wurtzite aluminum nitride in P6₃mc, No. 186, V_{Al}–Sc_{Al} complex, charge 0, spin 3/2, about Cs symmetry, nucleus: Al with 4 N at 1.87 to 1.89 Å, 1.87 Å from the atom with the most spin, mean of 2 alike, the lower in isotropic coupling's size of 2 such; r2SCAN on HSE06 geometries (remark: the isotropic part lacks core polarization); isotropic component of the aluminum-27 hyperfine interaction -8.94 MHz; ²⁷Al anisotropic hyperfine constant b (A∥ = a + 2b) 0.31 MHz